Calculated properties

Si(111) with a full layer of H, one on each top Si atom, etch step (*Si)GeCl3 + Cl(g) → *Si• + GeCl4(g) (Cl• breaking the last Ge-Si back bond, from the Ge side), 1.15 nm² supercell | r2SCAN+rVV10 (remark: not checked against measurements; its electronic state is in doubt) | desorption energy of the gaseous product 0.33 eV
α-cristobalite SiO2(101) with 4.9 single silanols per nm², etch step (*O)3Si(OH) + H2O(g) + NH3(g) → (*O)2Si(OH)2 + *OH + NH3(g) (H2O breaking the Si-O back bond, with NH3 as the proton's relay), 1.63 nm² cell | HSE06-D3(BJ)//r2SCAN+rVV10 with a CCSD(T) cluster correction (remark: not checked against measurements; a better way to the gas may need less) | desorption energy of the gaseous product 0.55 eV